Si(111) with a full layer of H, one on each top Si atom, etch step (*Si)Ge(OH)3 + H2O(g) → *SiH + Ge(OH)4(g) (H2O breaking the last Ge-Si back bond), A = 1.15 nm² per surface cell; r2SCAN+rVV10; bond length of the newly formed Si–H bond in the product state: 1.50 Å